Simulation summary

Q: What does GGA-PBE give for Na2TaNbO6 (sodium tantalum niobium oxide) [Fm-3m] (remark: doubtful)?
A: The electron band mass is 0.41 m_0.

Q: What does HSE06 hybrid DFT give for YbH2 (ytterbium hydride) [Pnma] (remark: 4f levels left out)?
A: The calculated Eg (direct) is 5.032 eV.

Task: estimate the GGA-PBE result for a neutral V(Pt) center in PtSeTe [P3m1] (calculated in a cell of 27 atoms).
Answer: density of states N(E) averaged over approximately EF ± 0.4 eV 0.387 states/eV per atom

Task: estimate the HSEsol result for a 2D form of WMoTeS3 (remark: doubtful).
Answer: ionization energy 5.39 eV